DFT results

Co2FeSi (Fm-3m), Ge substituting for Co, 1 in 16 by r2SCAN meta-GGA -> substitution energy 3.62 eV
CdCu2GeSSe3 (P1), sodium substitutional on cadmium, substituted fraction x = 1/5 by PET-OMAD-S (machine-learned potential) -> substitution energy -0.60 eV
GaIn4ScN6 (P3), lead substitutional on indium (site 1 of 2), substituted fraction x = 1/12 by DFT-LDA (remark: doubtful: it includes the strain energy of another functional's geometry) -> substitution energy 1.89 eV
Pd4GeSi3 (Pm), Zn substituting for Si (site 3 of 3), 1 in 12 by r2SCAN+rVV10 -> substitution energy -0.34 eV
Hf2IrNi3Si4 (P-4m2), Al substituting for Ni (8-fold site), 1 in 12 by optB88-vdW (remark: doubtful: it includes the strain energy of another functional's geometry) -> substitution energy 0.66 eV
CoIrZr2 (P4/mmm), niobium substitutional on zirconium, substituted fraction x = 1/16 by DFT-LDA (remark: not the ground state; doubtful: it includes the strain energy of another functional's geometry) -> substitution energy 0.98 eV
Zn2MgO3 (Amm2), gallium substitutional on zinc (site 3 of 4), substituted fraction x = 1/8 by optB88-vdW (remark: doubtful: it includes the strain energy of another functional's geometry) -> substitution energy 0.69 eV
Al5Ba5P (P-6m2), yttrium substitutional on barium (9-fold site), substituted fraction x = 1/15 by PET-MAD-S 1.6 (machine-learned potential) -> substitution energy 0.56 eV
mcbirneyite (copper(II) orthovanadate), tellurium substitutional on vanadium, substituted fraction x = 1/4 by r2SCAN meta-GGA (remark: doubtful: two programs disagree under PBEsol) -> substitution energy 6.52 eV
orthorhombic magnesium germanium nitride (Pna2_1), arsenic substitutional on nitrogen (site 2 of 2), substituted fraction x = 1/16 by MACE-MPA-0 (machine-learned potential) -> substitution energy 2.52 eV
VZr2S4Te2, bismuth substitutional on tellurium (next to 2 V and 1 Zr) in a sheet, substituted fraction x = 1/6 by r2SCAN meta-GGA (remark: doubtful) -> substitution energy 0.84 eV
BaNCOI (Pnma), arsenic substitutional on carbon, substituted fraction x = 1/8 by r2SCAN meta-GGA -> substitution energy 3.11 eV
Zr2Pd2InSb (I-42d), Ir substituting for Pd, 1 in 8 by r2SCAN meta-GGA -> substitution energy -0.08 eV
In4PAs2Sb (I-42m), Ti substituting for In, 1 in 16 by HSE06 hybrid DFT (remark: doubtful: it includes the strain energy of another functional's geometry) -> substitution energy 0.00 eV
Ir3Y2Si5 (C2/c), zinc substitutional on silicon (site 3 of 3), substituted fraction x = 1/20 by SevenNet-0 (machine-learned potential) -> substitution energy 1.00 eV
WV8 (I4/mmm), manganese substitutional on vanadium (14-fold site), substituted fraction x = 1/24 by GGA-PBEsol -> substitution energy -0.60 eV
Hf4N5 (I4/m), P substituting for N (4-fold site), 1 in 20 by GGA-PBEsol -> substitution energy 2.38 eV
BaScSi (P4/nmm), Sb substituting for Si, 1 in 8 by mBEEF (remark: doubtful: it includes the strain energy of another functional's geometry) -> substitution energy -0.78 eV
CuAg5Mg2 (Pbam), gold substitutional on magnesium, substituted fraction x = 1/8 by r2SCAN meta-GGA -> substitution energy 0.23 eV
Zr2O (P-3m1), C substituting for O, 1 in 9 by r2SCAN meta-GGA -> substitution energy 3.32 eV
Ti2GeN (R-3m), gallium substitutional on germanium, substituted fraction x = 1/7 by MACE-MPA-0 (machine-learned potential) -> substitution energy -0.02 eV
BiScMg2O6 (R3), hafnium substitutional on scandium, substituted fraction x = 1/7 by GGA-PBEsol -> substitution energy -0.46 eV
CsCl-type CoSc, aluminum substitutional on cobalt, substituted fraction x = 1/16 by PET-OMat-S (machine-learned potential) -> substitution energy 0.07 eV
Au2Nb3 (I4/mmm), chromium substitutional on niobium (next to 5 Au and 9 Nb), substituted fraction x = 1/15 by GGA-PBEsol -> substitution energy 1.13 eV
CuCa4 (Cc), zinc substitutional on copper, substituted fraction x = 1/6 by HSE06 hybrid DFT -> substitution energy -0.30 eV
Ti7As2S2 (Imm2), O substituting for S, 1 in 6 by DFT-LDA (remark: doubtful: it includes the strain energy of another functional's geometry) -> substitution energy -0.23 eV
zirconium silicon sulfide (P4/nmm), zinc substitutional on silicon, substituted fraction x = 1/8 by GGA-PBEsol (remark: doubtful) -> substitution energy 0.89 eV
AlTa3C2 (P6_3/mmc), silicon substitutional on carbon, substituted fraction x = 1/16 by r2SCAN+SOC (remark: doubtful: it includes the strain energy of another functional's geometry) -> substitution energy 4.31 eV
Ag2SnSTe2 (Cm), Se substituting for Te, 1 in 12 by GGA-PBEsol -> substitution energy -0.22 eV
1T-titanium disulfide, selenium substitutional on sulfur, substituted fraction x = 1/18 by rVV10 -> substitution energy 0.54 eV
lanthanum diselenide (C2/m), arsenic substitutional on selenium (next to 4 La and 1 Se), substituted fraction x = 1/16 by PET-OMat-S (machine-learned potential) (remark: doubtful: the cells may differ in a second way, such as a distortion that only some of them made, so their differences needn't come from the stated change) -> substitution energy 1.57 eV
InMg7 (C2/m), zinc substitutional on indium, substituted fraction x = 1/4 by HSE06 hybrid DFT -> substitution energy 0.47 eV